Calculated properties

HSE06 gives a (100) film of BaPt2Ga2 (about 9 Å thick) a density of electronic states g(E) within roughly 0.2 eV on either side of the Fermi level of 0.376 states/eV per atom.

BLYP predicts that Mg_Zn in Ag1 Zn2 Zr1 [Fm3̄m] (1 in 16) (remark: doubtful: it includes the strain energy of another functional's geometry) has an energy of substitution of 0.10 eV.

BEEF-vdW predicts that Hf2 Ta1 Te6 [C2/m] has a density of electronic states g(E) within roughly 0.2 eV on either side of the Fermi level of 0.449 states/eV per atom.

r2SCAN gives neutral V_Ca (next to 9 Ca and 3 La) in Ca3 La2 [R3̄m] (35-atom cell) a mean outward NN displacement Δr around the defect of -0.015 Å and a largest displacement magnitude among host-lattice atoms of 0.057 Å.

HSE06 gives a neutral H interstitial in Ti3ZnN [P63/mmc] (30-atom cell, from the pure elements) (remark: doubtful: it includes the strain energy of another functional's geometry) a formation enthalpy of -0.25 eV.

WC gives wadsleyite (Mg2SiO4) [Imma] (remark: doubtful: it includes the strain energy of another functional's geometry) an E_form of -2.87 eV per atom. Measurements on it find a formation enthalpy of -2139 kJ/mol (wadsleyite, 298 K).

LDA predicts that the (11-20) surface of SrMg5P4 [P-3m1] (8.4 Å film) has an ionization potential (IP) of 4.52 eV.

PBEsol gives the (010) surface of ScBi2AlO6 [P21/c] (5.6 Å film) an electron affinity χ of 3.10 eV.

vdW-DF-cx gives Se substituting for P in MgHgSn2P4 [I-4] (1 in 16) (remark: doubtful: it includes the strain energy of another functional's geometry) an energy of substitution of -0.10 eV.

SG4 predicts that Al_Ga in alpha-AgGaO₂ (1 in 13) (remark: doubtful: it includes the strain energy of another functional's geometry) has an energy of substitution of -2.74 eV.

r2SCAN gives Au4 Bi3 Na2 Rb6 Sb1 [Cm] a volume per atom of 36.2 Å3/atom.

r2SCAN predicts that P_S (site 2 of 2) in Ag2 In2 S3 Te1 [C2] (1 in 12) (remark: doubtful) has a theoretical widest band gap in the vicinity of the Fermi level of 0.393 eV.

HSE06 gives a (1 1 0)-oriented surface of Sn1 Ta2 [I4/mmm] (10.0 Å film) a theoretical bandgap energy of 0.00 eV.

B1WC predicts that neutral V_Ga (site 1 of 6) in As1 Ga6 N4 P1 [P3m1] (36-atom cell) (remark: doubtful: the moment doesn't fit the electron count, so bands are partly filled on this k-mesh) has a net spin magnetization integrated over the cell of 1.49 μB and a max. atomic spin moment ms of 0.346 μB.

HISS gives a (0 1 0)-oriented surface of Cd4 Hg1 S3 Te2 [Cm] (6.5 Å film) an ionization potential (IP) of 6.27 eV.

PET-OMAD-S (machine-learned potential) gives B substituting for C (next to 3 Ta and 3 Ti) in TaTi2C3 [P-3m1] (1 in 12) an energy of substitution of 0.75 eV.